First-principles data

ScPd$_{6}$Ge (#38) by r2SCAN -> heat of formation -0.6 eV/atom
Ca$_{6}$N$_{3}$IF$_{2}$ (#164) by r2SCAN -> heat of formation -1.9 eV/atom
Cs$_{2}$PdCl$_{6}$ (#225) by r²SCAN+rVV10 -> heat of formation -1.5 eV/atom
La2YGaN (P4/mmm) by r2SCAN -> heat of formation -1.0 eV/atom
SrAgGa$_{3}$ (#63) by r2SCAN -> heat of formation -0.4 eV/atom
ZrNiAuAl (P-6m2) by r2SCAN -> heat of formation -0.6 eV/atom
PuPt$_{2}$In$_{7}$ (#139) by r2SCAN -> heat of formation -0.5 eV/atom
Mg10PtBi4 (I4/m) by r²SCAN+rVV10 -> heat of formation -0.4 eV/atom